DFT results

When WZrS4 [No. 82] is calculated with DFT-PBEsol, the formation energy is -0.73 eV per atom. We ran DFT-r2SCAN on ordered Sn0.5Ge0.5O2 [No. 13] ((100) biaxial strain, ε = -3.6%) and found that its lowest optical phonon at the zone centre (negative if imaginary) is 159.5 cm⁻¹, its mean electronic relative permittivity is 4.087 and its long-wavelength refractive index (mean over directions) is 2.022. When W2MoN3 [No. 156] ((0001) biaxial strain, ε = -2%) is calculated with DFT-PBE, the volume is 11.6 Å³ per atom. Experimentally, SiO2 (amorphous) has an electron mass of 0.5 m_e (film, tunnelling effective mass, thermally grown thin oxide, Fowler-Nordheim tunnelling). When β-quartz SiO2 ((11-20) biaxial strain, ε = -1%) is calculated with DFT-r2SCAN, the electron effective mass is 0.53 electron masses. We ran PET-OMAD-S (machine-learned potential) on L21 LuAu2In and found that its lowest optical phonon at the zone centre (negative if imaginary) is 70.03 cm⁻¹. We ran DFT-PBE on Hf5Al2C3 [R-3m] (-1.2% biaxial strain in the (0001) plane) and found that its lattice constant a is 3.244 Å, its lattice constant c is 51.42 Å, its density is 10.44 g/cm³, its mean distance to the nearest neighbour is 2.400 Å, its shortest distance from C to its first shell of neighbours is 2.218 Å and its longest distance from C to its first shell of neighbours is 2.334 Å. We ran DFT-PBEsol on Hf2VTiO8 [No. 25] and found that its formation energy is -3.01 eV per atom. When MgPbZr2O6 [No. 25] is calculated with DFT-PBE, the computed smallest direct gap is 3.276 eV. We ran revPBE on WC-type MoP (+3.38% [1-100]/[11-20] shear strain) and found that its lowest optical phonon at the zone centre (negative if imaginary) is 386.1 cm⁻¹. When a freestanding sheet of Na2H6SnS6 is calculated with HSE06@PBE, the computed smallest direct gap is 3.838 eV. We ran PET-OMat-S (machine-learned potential) on InBiGaAlSb4 [No. 39] and found that its volume is 35.3 Å³ per atom. When WReSSe3 [No. 156] is calculated with DFT (LDA) (remark: doubtful: it includes the strain energy of another functional's geometry), the formation energy is -0.46 eV per atom. When fluorite-type NiSi2 (under uniaxial strain of +1.2% in the [001] direction) is calculated with GFN1-xTB (tight binding), the energy relative to the unstrained cell is -0.204 meV/atom and the uniaxial stress, positive in tension is -0.209 GPa. When YAlO3 [R-3c] (+2.25% biaxial strain in the (0001) plane) is calculated with SevenNet-0+D3(BJ) (machine-learned potential), the energy relative to the unstrained cell is 14.14 meV/atom and the mean in-plane stress, positive in tension is 9.714 GPa. When InGa3Al2N6 [R3] (-1.5% biaxial strain in the (0001) plane) is calculated with PET-OMAD-S (machine-learned potential), the energy relative to the unstrained cell is 6.654 meV/atom and the mean in-plane stress, positive in tension is -6.179 GPa. We ran DFT-PBEsol on Cd3Se2Te [Cmc21] (-1% biaxial strain in the (010) plane) and found that its longest distance from Cd to its first shell of neighbours is 2.788 Å and its strain normal to the (010) plane is 0.854 %. We ran DFT-r2SCAN on Pb2SnZrO6 [No. 123] and found that its computed band gap is 2.86 eV. We ran DFT-PBE on LaScAl2O6 [No. 164] and found that its formation energy is -3.11 eV per atom. We ran PBE+D3(BJ) on MoTaS2Se2 [P-6m2] and found that its volume is 19.2 Å³ per atom. When a freestanding sheet of NiOCl (in the CrOCl lattice) is calculated with DFT (LDA), the work function is 6.15 eV. When MgMn3F8 [No. 71] is calculated with LDA+U, the largest spin moment on one atom is 4.229 μB. When Ba2CaPb3O9 [No. 164] is calculated with DFT-PBEsol, the computed band gap is 0.00 eV. We ran rev-vdW-DF2 on GeF2 [No. 19] ((100) biaxial strain, ε = +0.5%) and found that its longest distance from F to its first shell of neighbours is 1.921 Å and its strain normal to the (100) plane is -0.542 %. When orthorhombic MgGeN2 ((001) biaxial strain, ε = -1.5%) is calculated with PBEsol+D3, the hole mass (harmonic mean over directions) is 0.612 m_e, the energy relative to the unstrained cell is 5.495 meV/atom and the mean in-plane stress, positive in tension is -5.040 GPa.